* Si30C10O55H30 supercell representing OSG (SiCOH) with 1 terminal methyl per 3 Si, reaction Si-CH3 + HF → Si-F + CH4 of one molecule with one Si-CH3 bond, one bond chosen as representative, 1.84 Å long, coordination 3 O + 1 C at the attacked Si and 3 H + 1 Si at the leaving C, angles to the bond at that C 111°, 111°, 111°: r²SCAN+rVV10 (remark: this method missed its lab check on reaction energies; the glass is a bond-switching model) reaction energy (from the free gas and the empty glass, with the by-product removed to the gas, negative if favourable) -1.51 eV
* a-Al2O3 slab with 7.2 surface OH per nm², reaction [C4H7O2]* + Mo(CO)6 → [C4H7O2]Mo(CO)5* + CO at a full inhibitor layer of butanoic acid (bound by nPrCOOH + OH* → C4H7O2* + H2O; 4.5 per nm²), less one molecule per cell,, surface cell area 1.11 nm²: optB88-vdW//r²SCAN+rVV10 (remark: not checked against measurements; one patch of a glass that a learned potential made; the reference layer relaxed to a lower form; the slab has a lower form) reaction energy (from the separated reactants to the adsorbed products) 0.12 eV, reaction energy (from the separated reactants to the separated products) 0.26 eV